Calculated properties

When a Sr/AlAs(110) Schottky junction is calculated with r2SCAN meta-GGA, the specific interfacial energy is -2.14 J/m².
We ran r2SCAN meta-GGA on Ti3SiC2 on 4H-SiC(0001) and found that its specific interfacial energy is 0.82 J/m².
We ran r2SCAN meta-GGA on VNi2Ga on diamond(110) and found that its specific interfacial energy is 3.41 J/m².
When NiSi2 on BeTe(110) is calculated with r2SCAN with HSE06 band edges (remark: this method failed a lab check: a barrier's change between two contacts on one III–V crystal; this method failed a lab check: a barrier's change between two nitrides or other such compounds on Si or Ge), the ΦBn is 1.74 eV and the ΦBp is 0.66 eV.
When TiSi on BP(001) is calculated with r2SCAN with HSE06 band edges (remark: this method failed a lab check: a barrier's change between two contacts on one III–V crystal; this method failed a lab check: a barrier's change between two nitrides or other such compounds on Si or Ge), the ΦBn is 0.78 eV and the ΦBp is 1.17 eV.
When the B27-TiB(001)/cubic ZnGa2O4(100) interface is calculated with r2SCAN+rVV10, the shortest distance across the interface is 1.45 angstrom and the potential step due to the interface dipole is -1.35 eV.
We ran r2SCAN+rVV10 with HSE06 band edges on Pm-3m YPt3(100) on I4/mmm CaO2(001) (remark: this method failed a lab check: a barrier's change between two metals on one substrate) and found that its ΦBn is 2.45 eV and its ΦBp is 2.66 eV.
When ZrSeS on PtTe2 is calculated with r2SCAN+rVV10 with HSE06 band edges (remark: unreliable, as it has next to no gap), the conduction band offset Ec(ZrSeS) − Ec(PtTe2) is -0.662 eV.
We ran r2SCAN+rVV10 on Cd(0001) on Sr-terminated SrSnO3(010) (orthorhombic perovskite type) (remark: this method failed a lab check: a work of adhesion's change between two substrates) and found that its W_sep is 0.70 J/m², its effective work of adhesion min(W_sep, 2γ_metal) is 0.70 J/m² and its wetting angle θ is 58 degrees.
We ran r2SCAN with HSE06 band edges on a Ni3Si/Si(001) Schottky junction, with interfacial Mg (remark: this method failed its lab check) and found that its ΦBn is 0.54 eV and its ΦBp is 0.57 eV.
When a-Sc0.8Zr0.2O1.6 on top of WSe2 monolayer is calculated with dielectric-dependent PBE0 (remark: a learned potential made the glass; this method failed its lab check), the theoretical insulator bandgap Eg is 5.748 eV.
When a-Y0.9Al0.1O1.29N0.14 on top of 4H-SiC is calculated with r2SCAN with hybrid band edges (remark: a learned potential made the glass; this method failed a lab check: barrier for electrons), the conduction-band offset ΔEc (barrier for electrons) is -0.128 eV.
When a-Al2O3 with a crystalline MoWN2 metal gate, interfacial oxygen 7 nm⁻² is calculated with r2SCAN with HSE06 band edges (remark: a learned potential made the glass; doubtful), the ΦBp is 2.504 eV.
When NbSi2 on SiGe(110) is calculated with r2SCAN with HSE06 band edges, the ΦBn is 0.61 eV and the ΦBp is 0.43 eV.
When the cubic Fe3O4(100)/cubic GeTe(100) interface is calculated with r2SCAN+rVV10 (remark: this method failed a lab check: work of separation), the W_sep is 1.05 J/m².
When a Hf2Ni/GaP(001) Schottky junction is calculated with r2SCAN with HSE06 band edges (remark: this method failed its lab check), the ΦBn is 1.04 eV and the ΦBp is 1.20 eV.
When the AlSb/InAs interface, (001) orientation, at the in-plane lattice constant of Al0.875Ga0.125Sb is calculated with HSE06 + spin-orbit coupling, the conduction band offset Ec(InAs) − Ec(AlSb) is -1.463 eV, the valence band offset Ev(AlSb) − Ev(InAs) is 0.117 eV, the theoretical energy gap of AlSb is 1.533 eV and the theoretical energy gap of InAs is 0.187 eV. In the lab, the interface of AlSb with InAs shows a conduction band offset of 1.35 eV (AlSb's edge is the higher, 300 K) and a valence band offset of 0.13 eV (AlSb's edge is the higher, (001) face).
We ran r2SCAN meta-GGA on a K/6H-SiC(0001) Schottky junction and found that its specific interfacial energy is 2.16 J/m².
When the rhombohedral Bi2Se3(0001)/cubic CdSe(111)A heterointerface is calculated with r2SCAN+rVV10 with HSE06 band edges, the valence band offset Ev(Bi2Se3) − Ev(CdSe) is 0.80 eV.
When F-43m BeSe(110) on P2/c GdTaO4(001) is calculated with r2SCAN+rVV10, the W_sep is 1.15 J/m², the shortest distance across the interface is 1.50 angstrom and the potential step due to the interface dipole is 0.46 eV.
When the tetragonal WO3(001)/orthorhombic Ta3N5(110) interface is calculated with r2SCAN+rVV10, the W_sep is 0.67 J/m², the shortest distance across the interface is 2.15 angstrom and the potential step due to the interface dipole is 0.43 eV.
When the InxAl1−xN (x = 0.125)/AlxGa1−xN (x = 0.9375) interface, (0001) orientation, at the in-plane lattice constant of AlN is calculated with HSE06 + spin-orbit coupling, the conduction band offset Ec(Al0.9375Ga0.0625N) − Ec(In0.125Al0.875N) is 0.730 eV, the theoretical energy gap of In0.125Al0.875N is 4.462 eV and the theoretical energy gap of Al0.9375Ga0.0625N is 5.474 eV.
We ran r2SCAN+rVV10 with HSE06 band edges on the trigonal SiO2(10-10)/c-BN(110) heterointerface and found that its valence band offset Ev(SiO2) − Ev(BN) is -2.16 eV and its conduction band offset Ec(SiO2) − Ec(BN) is -0.08 eV.
We ran r2SCAN+rVV10 with HSE06 band edges on Ir(001) on ZrSiO4(101) (zircon type) and found that its ΦBn is 3.13 eV.
When largely disordered Ba3Ni on amorphous HfO2 with 2 O/nm² between them is calculated with r2SCAN meta-GGA (remark: a learned potential made the glass; this method failed its lab check), the effective work function of the metal on the dielectric is 3.388 eV.
When the tetragonal Ga2AsP(001) [zincblende (100)]/cubic BeSe(100) interface is calculated with r2SCAN+rVV10, the W_sep is 0.70 J/m², the shortest distance across the interface is 2.10 angstrom and the potential step due to the interface dipole is -0.46 eV.
When Ir(111) on C(111) (diamond structure) is calculated with r2SCAN+rVV10, the interfacial distance is 1.95 angstrom.
We ran r2SCAN+rVV10 on the hexagonal Co(10-11)/α-V2C(010) interface and found that its W_sep is 4.57 J/m², its shortest distance across the interface is 1.90 angstrom and its ΔΦ (Co relative to V2C) is 1.13 eV.
When a-Sc0.8Nd0.2O1.29N0.14 on top of 4H-SiC is calculated with r2SCAN with hybrid band edges (remark: a learned potential made the glass; 4f levels left out), the valence-band offset ΔEv (barrier for holes) is 1.186 eV.
We ran r2SCAN+rVV10 with HSE06 band edges on the orthorhombic LiB3O5(100)/triclinic HfZrO4(001) [baddeleyite (001)] heterointerface and found that its valence band offset Ev(LiB3O5) − Ev(HfZrO4) is -0.32 eV and its conduction band offset Ec(LiB3O5) − Ec(HfZrO4) is 2.73 eV.
We ran r2SCAN+rVV10 on the cubic InP(100)/tetragonal CdGeAs2(100) heterointerface, fit 3 (remark: not checked against measurements) and found that its valence band offset Ev(InP) − Ev(CdGeAs2) is -0.43 eV and its conduction band offset Ec(InP) − Ec(CdGeAs2) is 0.50 eV.
We ran r2SCAN meta-GGA on P in place of Ge or Si at the interface of Si0.5Ge0.5 on Si(001) (1.69×10¹⁴ per cm²) (remark: the alloy is an ordered stand-in) and found that its ΔE vs. main interface site (Si site, Si interior) is 0.00 eV, its energy for Si-site substitution in the sixth atomic plane of Si with respect to the main interfacial site is 0.00 eV, its energy change on moving the impurity from the main interface site to a substitutional site in the third atomic layer of Si is 0.00 eV, its ΔE (substituting for Si in Si atomic layer 2, relative to the main interface site) is 0.02 eV, its substitutional impurity energy in the first atomic plane of silicon, referenced to the principal interfacial site is 0.06 eV and its impurity energy on the Ge sublattice in the first atomic plane of Si0.5Ge0.5, referenced to the principal interfacial site is 0.07 eV.